Ca2Rh5ZnB2 (space group #127) was studied in r2SCAN, where its reflectance (450 nm) equals 42 %, its reflectance (550 nm) equals 48 %, its reflectance (633 nm) equals 53 % and its reflectance (650 nm) equals 53 %. Tl3Pb2BiSe6 (space group #12) was studied in r2SCAN+rVV10, where its reflectance (450 nm) equals 48 %, its reflectance (550 nm) equals 43 %, its reflectance (633 nm) equals 35 % and its reflectance (650 nm) equals 34 %. Pd5Cu6Au (space group #65) was studied in r2SCAN, where its reflectance (450 nm) equals 55 %, its reflectance (550 nm) equals 61 %, its reflectance (633 nm) equals 64 % and its reflectance (650 nm) equals 64 %. Within r2SCAN, PtCuIn (space group #129) is found to have a reflectance (450 nm) of 54 %, a reflectance (550 nm) of 65 %, a reflectance (633 nm) of 74 % and a reflectance (650 nm) of 76 %.